Simulation summary

According to r2SCAN on HSE06 geometries, a B–Fe defect pair (B(Si)–Fe(i)) in Si (charge +1, spin 2, about Cs symmetry, nucleus: Si with 4 Si at 2.36 to 2.40 Å and 1 Fe at 2.87 Å, 2.87 Å from the atom with the most spin, mean of 2 alike) has a net spin on the atom (in its Voronoi cell) of -0.001 electrons. According to r2SCAN on HSE06 geometries, W on Si's site in 4H-SiC (P63mc) (4H polytype, charge +1, spin 1/2, on the quasi-cubic site of Si, about Cs symmetry, nucleus: Si with 4 C at 1.87 to 1.88 Å, 3.14 Å from the atom with the most spin, mean of 2 alike) has a net spin on the atom (in its Voronoi cell) of 0.024 electrons. At the DD-PBE0 on HSE06 geometries level, substitutional Cu on the Hf site (Cu(Hf)) in baddeleyite-type HfO2 (charge +1, spin 1, about C1 symmetry, nucleus: Hf with 7 O at 2.03 to 2.32 Å, 2.32 Å from the atom with the most spin) (remark: a lower, rearranged state exists; the ground state is unsure) shows a net spin on the atom (in its Voronoi cell) of -0.015 electrons. According to DD-PBE0 on HSE06 geometries, a P–vacancy defect pair (P(Si)–v(Si)) in alpha-quartz SiO2 (P3_221) (charge 0, spin 1/2, about C1 symmetry, nucleus: P with 4 O at 1.45 to 1.58 Å, part of the defect, 3.87 Å from the atom with the most spin) has a net spin on the atom (in its Voronoi cell) of 0.000 electrons. According to HSE06, substitutional Ti on the Si site (Ti(Si)) in β-Si3N4 (P6_3/m) (charge -1, spin 1/2, about Cs symmetry, nucleus: Si with 4 N at 1.67 to 1.76 Å, 2.97 Å from the atom with the most spin) has a net spin on the atom (in its Voronoi cell) of 0.006 electrons, a net s spin on the atom (in its PAW sphere) of 0.003 electrons, a net p spin on the atom (in its PAW sphere) of 0.002 electrons and a net d spin on the atom (in its PAW sphere) of 0.001 electrons.